Calculated properties

At the r²SCAN level, MnAu2 (space group I4/mmm) shows a formation energy of -0.30 eV per atom. According to r²SCAN, cubic BaSnO3 (space group Pm-3m) (spin-restricted) has a formation energy of -2.46 eV per atom.